At the r2SCAN meta-GGA level, orthorhombic Pt2MnSi [Cmcm] (remark: the magnetic order is undecided) shows a maximum on-site magnetic moment of 4.09 Bohr magnetons, a net magnetization of 0.82 T, a modulus of the electron spin polarization P(EF) of 25 % and a FM stabilisation energy against the most favourable competing order of 0.0 meV per magnetic atom.

According to r2SCAN meta-GGA, hexagonal GdInO3 [P63cm] (remark: the magnetic order is undecided) has a maximum on-site magnetic moment of 6.88 Bohr magnetons, a net magnetization of 0.38 T and a FM stabilisation energy against the most favourable competing order of -3 meV per magnetic atom.

According to r2SCAN meta-GGA, LiGdZn2Ge2 [P-3m1] (remark: the magnetic order is undecided) has a maximum on-site magnetic moment of 7.05 Bohr magnetons, a net magnetization of 0.77 T, a modulus of the electron spin polarization P(EF) of 39 % and a FM stabilisation energy against the most favourable competing order of 1 meV per magnetic atom.

According to DFT (PBEsol), cubic Tb16FeP15 [Im-3m] (remark: 4f moments left out; the magnetic order is undecided) has a maximum on-site magnetic moment of 2.55 Bohr magnetons, a net magnetization of 0.00 T and a modulus of the electron spin polarization P(EF) of 0.00 %.

At the r2SCAN meta-GGA level, orthorhombic Ta3Co5 [Cmcm] (remark: the magnetic order is undecided) shows a maximum on-site magnetic moment of 1.67 Bohr magnetons, a net magnetization of 0.00 T, a modulus of the electron spin polarization P(EF) of 0.00 % and a FM stabilisation energy against the most favourable competing order of -3 meV per magnetic atom.

At the r2SCAN meta-GGA level, triclinic PtGa24B7N32 [P1] (remark: the magnetic order is undecided) shows a maximum on-site magnetic moment of 0.30 Bohr magnetons, a net magnetization of 0.02 T and a FM stabilisation energy against the most favourable competing order of 0.0 meV per magnetic atom.

At the r2SCAN meta-GGA level, Ba3SmIr2O9 [P63/mmc] (remark: 4f moments left out) shows a maximum on-site magnetic moment of 0.16 Bohr magnetons, a net magnetization of 0.00 T, a modulus of the electron spin polarization P(EF) of 0.00 % and a FM stabilisation energy against the most favourable competing order of -7 meV per magnetic atom.

According to r2SCAN+U, triclinic Mn16TiSi15O48 [P1] has a maximum on-site magnetic moment of 4.24 Bohr magnetons, a net magnetization of 0.00 T and a FM stabilisation energy against the most favourable competing order of -14 meV per magnetic atom.

At the r2SCAN meta-GGA level, tetragonal CoPt8 [I4/mmm] shows a maximum on-site magnetic moment of 2.37 Bohr magnetons, a net magnetization of 0.40 T, a modulus of the electron spin polarization P(EF) of 16 % and a FM stabilisation energy against the most favourable competing order of 25 meV per magnetic atom.

According to r2SCAN meta-GGA, monoclinic Y4Ga2O [P21/m] (remark: the magnetic order is undecided) has a maximum on-site magnetic moment of 0.06 Bohr magnetons, a net magnetization of 0.02 T and a modulus of the electron spin polarization P(EF) of 24 %.

When Ni0.8Co0.2 (alloy, fcc, Fm-3m) is measured, the saturation magnetisation is 0.91 T. According to r2SCAN meta-GGA, rhombohedral CoNi4 [R-3m] has a maximum on-site magnetic moment of 1.99 Bohr magnetons, a net magnetization of 1.06 T, a modulus of the electron spin polarization P(EF) of 76 % and a FM stabilisation energy against the most favourable competing order of 22 meV per magnetic atom.

At the r2SCAN meta-GGA level, hexagonal Mn10Pb3Sn3 [P-62m] shows a maximum on-site magnetic moment of 4.13 Bohr magnetons, a net magnetization of 1.45 T, a modulus of the electron spin polarization P(EF) of 26 % and a FM stabilisation energy against the most favourable competing order of 5 meV per magnetic atom.

According to r2SCAN meta-GGA, hexagonal ZrFe5Si3 [P63/m] (remark: the magnetic order is undecided) has a maximum on-site magnetic moment of 2.70 Bohr magnetons, a net magnetization of 1.05 T, a modulus of the electron spin polarization P(EF) of 28 % and a FM stabilisation energy against the most favourable competing order of 3 meV per magnetic atom.

According to r2SCAN meta-GGA, orthorhombic ZrFeGe2 [Cmce] has a maximum on-site magnetic moment of 2.53 Bohr magnetons, a net magnetization of 0.00 T, a modulus of the electron spin polarization P(EF) of 0.00 % and a FM stabilisation energy against the most favourable competing order of -11 meV per magnetic atom.

According to r2SCAN meta-GGA, trigonal NaIr2O6 [P-31m] has a maximum on-site magnetic moment of 0.19 Bohr magnetons, a net magnetization of 0.00 T, a modulus of the electron spin polarization P(EF) of 0.00 % and a FM stabilisation energy against the most favourable competing order of -6 meV per magnetic atom.

At the r2SCAN meta-GGA level, trigonal HfTaC [P3m1] (remark: the magnetic order is undecided) shows a maximum on-site magnetic moment of 0.06 Bohr magnetons, a net magnetization of 0.09 T and a modulus of the electron spin polarization P(EF) of 26 %.

At the r2SCAN meta-GGA level, orthorhombic V2RuGe [Ama2] (remark: the magnetic order is undecided) shows a maximum on-site magnetic moment of 0.47 Bohr magnetons, a net magnetization of 0.00 T, a modulus of the electron spin polarization P(EF) of 0.00 % and a FM stabilisation energy against the most favourable competing order of -4 meV per magnetic atom.

At the r2SCAN meta-GGA level, triclinic VBe7Sn8Sb16 [P1] shows a maximum on-site magnetic moment of 2.36 Bohr magnetons, a net magnetization of 0.00 T and a FM stabilisation energy against the most favourable competing order of -2 meV per magnetic atom.

According to r2SCAN meta-GGA, orthorhombic HfFeSi [Pnma] has a maximum on-site magnetic moment of 2.24 Bohr magnetons, a net magnetization of 0.52 T and a modulus of the electron spin polarization P(EF) of 70 %.

At the r2SCAN meta-GGA level, cubic Ag2Zn2F7 [Fd-3m] (remark: the magnetic order is undecided) shows a maximum on-site magnetic moment of 0.34 Bohr magnetons, a net magnetization of 0.08 T, a modulus of the electron spin polarization P(EF) of 100 % and a FM stabilisation energy against the most favourable competing order of 6 meV per magnetic atom.

According to r2SCAN+rVV10, tetragonal Sc3Sb2 [P4/nmm] (remark: the magnetic order is undecided) has a maximum on-site magnetic moment of 0.36 Bohr magnetons, a net magnetization of 0.05 T, a modulus of the electron spin polarization P(EF) of 27 % and a FM stabilisation energy against the most favourable competing order of 0.0 meV per magnetic atom.

According to revTPSS, tetragonal Co4Pd3 [I4/mmm] has a maximum on-site magnetic moment of 1.90 Bohr magnetons, a net magnetization of 1.09 T, a modulus of the electron spin polarization P(EF) of 60 % and a FM stabilisation energy against the most favourable competing order of 11 meV per magnetic atom.

According to r2SCAN meta-GGA, RhPd7 [Fm-3m] has a maximum on-site magnetic moment of 1.27 Bohr magnetons, a net magnetization of 0.42 T and a modulus of the electron spin polarization P(EF) of 62 %.

According to r2SCAN meta-GGA, Ca4Ni3C4N [C2/m] (remark: the magnetic order is undecided) has a maximum on-site magnetic moment of 0.22 Bohr magnetons, a net magnetization of 0.00 T, a modulus of the electron spin polarization P(EF) of 0.00 % and a FM stabilisation energy against the most favourable competing order of -1 meV per magnetic atom.